Simulation summary

Task: estimate the r2SCAN meta-GGA result for CsCl-structured NiAl(110) with 1 Ru adatom/cell (surface area per cell: 93 Å²).
Answer: avg. Al-Ru bond length, deposit–substrate 2.44 Å and avg. Ni-Ru bond length, deposit–substrate 2.30 Å